compound, space group, method, E_form [eV/atom]
Pt2Zn2Sn, P-3m1, DFT-PBEsol, -0.4
Li2ZnGeSe4, I-42m, rev-vdW-DF2, -0.8